r2SCAN meta-GGA gives Pb3Zr2TiO9 (P3m1) (remark: signs depend on the cell's orientation) a clamped-ion electro-optic coefficient r33 of -1.47 pm/V, a clamped-ion electro-optic coefficient r51 of -0.22 pm/V, a clamped-ion electro-optic coefficient r22 of 0.61 pm/V and a clamped-ion electro-optic coefficient r13 of -0.20 pm/V.
r²SCAN+rVV10 gives CaSn4Te5 (Immm) a root mean square displacement (RMSD) of Ca along the crystallographic a axis at 298 K of 0.109 Å, a root-mean-square displacement of calcium atoms along b at 298 K of 0.115 Å, a root-mean-square displacement of calcium along the c axis at 298 K of 0.113 Å, a root mean square displacement (RMSD) of Sn along the crystallographic a axis at 298 K of 0.131 Å, a root-mean-square displacement of tin atoms along b at 298 K of 0.143 Å and a root-mean-square displacement of tin along the c axis at 298 K of 0.130 Å.
HSE06 + SOC predicts that WTe2 (R3m) has a number density of carriers of each sign without doping at 600 K of 8.2e+15 cm^-3 and a number density of carriers of each sign without doping at 900 K of 3.8e+17 cm^-3.
r²SCAN+rVV10 predicts that Ba3PtSe2 (Immm) (remark: without LO-TO splitting) has an ω_max(Γ) of 132 cm^-1.